First-principles data

Tl2IrI2Br4 (space group C2/m, No. 12) was studied in r2SCAN+rVV10, where its hole mass (along b) equals 0.69 m_e, its hole mass (at 3° from the normal to the ab plane) equals 1.4 m_e and its hole mass (at 3° from a) equals 13 m_e.

Within r2SCAN, cesium potassium rhenium oxide (Cs4KReO6) (space group C2/m, No. 12) is found to have a hole mass (at 4° from the normal to the bc plane) of 5.5 m_e, a hole mass (along b) of 5.7 m_e and a hole mass (at 4° from c) of 8.9 m_e.

Within r2SCAN+rVV10, C18H24CuN6O6 (space group P-1, No. 2) is found to have a hole mass (at 19° from [01−1]) of 12 m_e and a hole mass (at 15° from c) of 34 m_e.

Within r2SCAN+rVV10, Ra2GaGeN (space group P2_1/m, No. 11) is found to have a hole mass (along b) of 0.094 m_e, a hole mass (at 2° from c) of 1.2 m_e and a hole mass (at 2° from the normal to the bc plane) of 23 m_e.

Within r2SCAN+rVV10, ErIBr2 (space group C2/m, No. 12) is found to have a hole mass (at 3° from [101]) of 0.66 m_e, a hole mass (along b) of 1.9 m_e and a hole mass (at 2° from [10−1]) of 3.6 m_e.

Within r2SCAN+U, BaMn(SO4)2 (space group P321) is found to have a hole mass (in the ab plane) of 16 m_e and a hole mass (along c) of 9.4 m_e.

C9H7N3O (space group C2/c, No. 15) was studied in r2SCAN+rVV10, where its hole mass (at 3° from c) equals 12 m_e.

Within r2SCAN+rVV10, C4H10N12O8 (space group C2/c, No. 15) is found to have a hole mass (along c) of 1.2 m_e and a hole mass (along b) of 2.7 m_e.